{"compound": "Ba2SiGeTe6", "space_group": "P1", "method": "DFT (LDA)", "remark": "doubtful: it includes the strain energy of another functional's geometry", "formation energy [eV per atom]": -0.68}
{"compound": "MnSeF", "space_group": "P3m1, no. 156", "system": "2D form, 1-layer slab", "method": "DFT-HSE06", "remark": "doubtful: it includes the strain energy of another functional's geometry", "formation energy [eV per atom]": -1.50}
{"compound": "CdNa₂Br₃Cl", "space_group": "Amm2, no. 38", "method": "DFT (LDA)", "formation energy [eV per atom]": -1.55}
{"compound": "Pd₄Co₂Fe₂AsP₃", "space_group": "Fmm2, no. 42", "method": "DFT-HSE06", "formation energy [eV per atom]": -0.29}